Calculated properties

LaLi2NaP2 in P-3m1, #164, (10-10) facet, film thickness 11.1 Å
functional: r²SCAN+SOC
ionization potential: 4.04 eV

CdAg2GeS4 in I-42m, #121, (100) facet, film thickness 13.9 Å
functional: r²SCAN+rVV10
ionization potential: 6.34 eV

Cu2GeS2Se in Imm2, (010) surface, 16.8 Å film
functional: r²SCAN
ionization potential: 4.68 eV

TlI3 in Pnma, #62, (001) facet, film thickness 9.6 Å
functional: HSE
ionization potential: 6.80 eV

Al2InB2As5 in Cm, #8, (010) facet, film thickness 7.5 Å
functional: HISS
ionization potential: 5.88 eV

Sc2S2BrI in Pmm2, #25, isolated sheet, 1L nanosheet
functional: HSE06+D3
remark: doubtful
ionization potential: 6.85 eV

SnCd4Se5 in I4/mmm, #139, (100) facet, film thickness 4.0 Å
functional: EV93
ionization potential: 4.87 eV

TlCdInBr6 in P312, (11-20) surface, 10.5 Å film
functional: HSE
ionization potential: 7.64 eV

ScPS4 in P-1, sheet, 1 layer
functional: r²SCAN+D3(BJ)
ionization potential: 6.78 eV

NiRb2Sb2, (100)-oriented film, ~7 Å thick, indexed on the ordered crystal's axes
functional: r²SCAN
ionization potential: 2.34 eV

Ga3NP2 in Imm2, (010) surface, 21.9 Å film
functional: LDA
ionization potential: 5.35 eV

Sn2Pb2SeTe3 in C2/m, #12, (100) facet, film thickness 21.8 Å
functional: LDA
ionization potential: 4.89 eV

Ga2SSeTe in Cm, (010) surface, 5.8 Å film
functional: r²SCAN+D3(BJ)-ATM+SOC
ionization potential: 5.99 eV

Li3BrI2 in Imm2, (100) surface, 10.9 Å film
functional: GGA-PBEsol
ionization potential: 6.60 eV

YSeO3F in P21/c, (001) surface, 7.0 Å film
functional: HSE
ionization potential: 7.43 eV

HgGeSe in P2_1/m, #11, (010) facet, film thickness 5.9 Å
functional: GGA-PBEsol
ionization potential: 4.85 eV